{"compound": "LaPd₂Ge", "space_group": "Pnma", "system": "Cd at the Pd position, 1/16 substitution", "method": "GAM", "remark": "doubtful: it includes the strain energy of another functional's geometry", "energy of substitution [eV]": 1.45}
{"compound": "Ti₄SnN₂O", "space_group": "Amm2", "method": "HSEsol", "average DOS within approximately ±0.4 eV of the Fermi level [states/eV per atom]": 0.387}